Computed values

Within r²SCAN+U, Ba4Cu2O7 [P2_1/c, no. 14] is found to have an average linear thermal expansion coefficient at 300 K from r2SCAN+U in the full quasi-harmonic approximation of 14.1 ppm/°C and a degree of cancellation of the positive thermal expansivity contribution by negative-γ phonon modes at T = 300 K (Hubbard-corrected r2SCAN) of 0.00 %. Within r²SCAN+U, Ni4O5Zn [C2/m, no. 12] is found to have an average linear thermal expansion coefficient at 300 K from r2SCAN+U in the full quasi-harmonic approximation of 10.7 ppm/°C and a degree of cancellation of the positive thermal expansivity contribution by negative-γ phonon modes at T = 300 K (Hubbard-corrected r2SCAN) of 0.00 %.